DFT results

| crystal | symmetry | case | method | result |
|---|---|---|---|---|
| CsLi$_{2}$Sb (100) | Pmmn, #59 | 9.5 Å thick layer | r²SCAN | electron affinity 1.93 eV |
| hexagonal SrNiO$_{3}$ | - | - | PBEsol+U | hole mass (harmonic mean over directions) 1.704 m_e |
| Hf$_{5}$ZrCO$_{2}$ | Cm, #8 | - | GGA-PBEsol | density of states within about 0.4 eV of the Fermi level 0.742 states/eV per atom; shear modulus (Hill average) 82.01 GPa; Young's modulus (Hill average) 213.6 GPa; highest zone-centre vibration of the computed cell 591.7 cm⁻¹; energy of mixing from Zr6CO2 and Hf6CO2 in the P-31m structure -0.336 meV/atom; Poisson's ratio (Hill average) 0.302 |
| Pd$_{6}$Sn$_{2}$Te | P-62m, #189 | neutral vacant Pd site (12-fold site), 27-atom host supercell | HISS | density of states within about 0.4 eV of the Fermi level 0.305 states/eV per atom |